According to HSE06+D3(BJ), Ti substituting for Nb in PdNb2S6 (C2/m) (1 in 6) (remark: doubtful: it includes the strain energy of another functional's geometry) has a substitution energy of -0.04 eV. According to DD-RSH-CAM, the neutral V_K defect in KTaO3 (C2/m) (30 atoms per supercell) has a computed gap between filled and empty levels of 5.062 eV, a net spin moment of the cell of 1 μB and a largest spin moment on one atom of 0.552 μB. According to hybrid DFT (HSE06), the NiCuSn2(11-20) surface (P-3m1) (d_slab = 8.0 Å) has a work function of 4.57 eV. According to r2SCAN-L, VB (Pnma) has a density of states within about 0.2 eV of the Fermi level of 0.279 states/eV per atom. According to HISS, a sheet of SnTeS4 (Pmn21) (3 layers) has an ionization energy of 6.49 eV. At the BLYP level, the neutral C_i defect in Nb4AuZnC2 (P-6m2) (relative to the pure elements, supercell of 32 atoms) (remark: doubtful: it includes the strain energy of another functional's geometry) shows a defect formation energy of 1.23 eV. According to rVV10, the Te_Ag defect in AgNCO (P21/m) (1/8 substitution) has a net spin moment of the cell of 1 μB and a largest spin moment on one atom of 0.252 μB. According to rev-vdW-DF2, a sheet of WMoS3Se (remark: doubtful) has an ionization energy of 6.06 eV. According to mTASK, the trigonal Na3InCl6(0001) surface (d_slab = 6.2 Å) has an electron affinity of 1.43 eV. At the DFT (r2SCAN) level, the (100) surface of CsAgCl2 (P4/nmm) (5.0 Å film) shows an ionization energy of 5.90 eV. According to DFT (r2SCAN), the neutral Ga_Sb defect in GaGe2Sb (I-42d) (32 atoms per supercell) has a mean outward shift of the defect site's first shell of neighbours of -0.176 Å and a largest shift of a host atom of 0.176 Å. At the r2SCAN+SOC level, the RuRhPtAl3(010) surface (Amm2) (d_slab = 8.3 Å) (remark: doubtful: it includes the strain energy of another functional's geometry) shows a surface energy of 2.15 J/m2. At the DFT (r2SCAN) level, Rb4Hg2O (C2/m) shows an energy of formation of -0.57 eV/atom. According to DFT (r2SCAN), Fe2PdPt5 (I4/mmm) (remark: not the ground state) has a computed band gap of 0.00 eV. According to DFT (r2SCAN), the ordered Mg0.5Zn0.5Te(010) surface (Pna21) (d_slab = 8.9 Å) has a computed band gap of 2.92 eV. According to DFT-PBEsol, the As_Ge defect (site 1 of 3) in La2Ni3PtGe4 (C222) (1/12 substitution) has a substitution energy of -0.31 eV.